First-principles data

Q: What does GGA-PBE give for Al5LiS8 in No. 216?
A: The mh* (harmonic average over directions) is 0.863 m_0, the modulus of rigidity (Hill average) is 37.72 GPa, the Young's modulus (Voigt–Reuss–Hill average) is 97.07 GPa, the c11 is 103.4 GPa and the c12 is 62.14 GPa.